First-principles data

DD-PBE0 on HSE06 geometries predicts that a vacancy–Si defect pair (VHf–SiHf) in monoclinic hafnium dioxide (charge -3, spin 1/2, about C1 symmetry, nucleus: Hf with 7 O at 2.04 to 2.27 Å, 4.28 Å from the atom with the most spin) (remark: the isotropic part lacks core polarization) has an isotropic ¹⁷⁷Hf hyperfine coupling a of 1.80 MHz and an axial ¹⁷⁷Hf hyperfine coupling b (A∥ = a + 2b) of 0.45 MHz.